MgSc2Pd3 (space group P4/mmm), +3.6% uniaxial strain along [110], other dimensions held / HSE / strain energy per atom 12.04 meV per atom / σ$_{uniaxial}$ (tensile > 0) 5.650 GPa
K3LiO2 (space group Ibam) / HSE / theoretical energy band gap 3.16 eV